DFT results

In2AlAsSb2 [Imm2, #44], under biaxial strain of -3% in the (001) plane by DFT (PBE) → average in-plane normal stress (+ tensile, − compressive) -2.189 GPa
lead zirconium tin oxide Pb2ZrSnO6 [Amm2, #38], under biaxial strain of +2% in the (001) plane by DFT (PBEsol) → average in-plane normal stress (+ tensile, − compressive) 4.767 GPa
KCu2TaSe4 [Ama2], +1% biaxial strain in the (010) plane by DFT (PBEsol) (remark: doubtful) → average in-plane normal stress (+ tensile, − compressive) 0.530 GPa
intermetallic Pt2Cu3Al5 [P4/mmm, #123], under biaxial strain of +1.5% in the (001) plane by r2SCAN meta-GGA → average in-plane normal stress (+ tensile, − compressive) 2.263 GPa